DFT results

DFT-r2SCAN gives an O atom (bonded to 3 In and 1 Ga; 3.51 Å from the defect) at an O vacancy (charge +2; the missing O was bonded to 4 In; nearest metals In at 2.1 Å, In at 2.4 Å, In at 2.6 Å, In at 2.6 Å and Zn at 3.4 Å) in amorphous oxide with a metal composition of In:Ga:Zn = 10:1:1 (remark: not checked against measurements; a learned potential made the glass; without the cell's charged background, about 0.2 eV higher per unit of positive charge; with the core hole its sign may differ) an O 1s BE shift (initial state only) vs. mean O BE of the defect-free film of -0.09 eV and an initial-state O 1s core-level shift (CLS) from the same atom's binding energy in the pristine structure of 0.12 eV.

HSE06-D3(BJ)//r2SCAN+rVV10 gives the reaction CH3* + H* → CH4(g) (recombinative desorption) at two neighbouring atoms of a step's edge (Si-CH3 and Ge-H) on stepped silicon (001)-(2×1) surface, nonrebonded SB edge structure, all other surface sites capped by H (surface cell area 4.73 nm²) (remark: r2SCAN+rVV10 missed its lab check on barriers; a spin crossing wasn't calculated; a state with two lone dangling bonds may have a lower, spin-polarized form; its electronic state is in doubt) an activation energy of the reverse reaction starting from the adsorbed products of 1.19 eV.

DFT-r2SCAN predicts that an O atom (neighbours Zn at 1.99 Å (which has 4 O), In at 2.06 Å (4 O), In at 2.18 Å (6 O), In at 2.18 Å (6 O); 3.22 Å from the defect) at an O vacancy (charge +1; the missing O was bonded to 3 In and 1 Zn; nearest metals Zn at 2.0 Å, In at 2.1 Å, In at 2.6 Å, In at 3.1 Å and Zn at 3.6 Å) in amorphous oxide with a metal composition of In:Ga:Zn = 4:2:3 (remark: a learned potential made the glass; it may ionize in a larger cell; this form is never the stable one in HSE06) has a site-projected s spin magnetisation (PAW sphere) of 0.004 electrons and a p component of the local spin magnetization in the PAW sphere of 0.034 electrons.

DFT-r2SCAN gives LiCaGe2 (space group Pnma) (r2SCAN structure, axes b < a < c) a ballistic conductance per unit area across the (001) plane of 0.188 ×10¹⁵ S/m², a ballistic conductance per unit area across the (100) plane of 0.206 ×10¹⁵ S/m², a ballistic conductance per unit area across the (010) plane of 0.336 ×10¹⁵ S/m², a ballistic conductance per unit area across the (110) plane of 0.334 ×10¹⁵ S/m², a ballistic conductance per unit area across the (101) plane of 0.195 ×10¹⁵ S/m² and a ballistic conductance per unit area across the (011) plane of 0.326 ×10¹⁵ S/m².